Within GGA-PBEsol, the (110) surface plane of CaSiN2 (I-42d) (9.2 Å thick layer) is found to have an ionization potential of 4.53 eV.

Within HSE03, a (11-20)-oriented film of BeZnS2 (roughly 7 Å in thickness, a {110} face of the cubic parent, outermost sulfur substituted with selenium) is found to have an ionization potential of 6.72 eV.

The (001) surface plane of InAs (P42/mnm) (10.8 Å thick layer) was studied in HSEsol, where its ionization potential equals 5.23 eV. In experiments on InAs (F-43m), the ionisation energy is 5.3 eV (photoemission threshold).

Within DFT-LDA, the (010) surface plane of Ta3O7F (Cmmm) (10.7 Å thick layer) is found to have an ionization potential of 5.76 eV.

Within HISS+SOC, a (110)-oriented film of BeGeN2 (ca. 7 Å thick, in the ordered crystal's own setting) is found to have an ionization potential of 7.17 eV.

Within r2SCAN+D4, the (100) surface plane of K3OBr (P4/mbm) (10.9 Å thick layer) is found to have an ionization potential of 1.52 eV.

The (010) surface of LaCoC2 (Cc) (13.5 Å film) was studied in r2SCAN+rVV10, where its ionization potential equals 2.94 eV.

The (100) surface plane of Na2MgSnSe4 (I-4) (17.2 Å thick layer) was studied in mTASK, where its ionization potential equals 6.12 eV.

Within HSE06 hybrid DFT, the (100) surface plane of anti-K2NiF4-type K4OBr2 (5.1 Å thick layer) is found to have an ionization potential of 3.45 eV.

The (001) surface plane of ordered Zr0.5Ti0.5O2 (P21) (10.2 Å thick layer) was studied in SCAN, where its ionization potential equals 4.24 eV.

The (110) surface plane of Cs5HF4 (I4/m) (20.1 Å thick layer) was studied in PBEsol+D3(BJ), where its ionization potential equals 2.81 eV.

A two-dimensional structure of SnGeSeTe (Pm) (1-layer) was studied in DFT-LDA (remark: doubtful), where its ionization potential equals 4.11 eV.